With GGA-PBE, we obtain for a two-dimensional structure of 6R-tantalum diselenide (R3m) (1L nanosheet) (remark: doubtful: it includes the strain energy of another functional's geometry) an energy of formation of -0.79 eV/atom.
Calculations on BaSrZrTiO6 (Pm) with rev-vdW-DF2 (remark: doubtful: it includes the strain energy of another functional's geometry) yield an energy of formation of -3.43 eV/atom.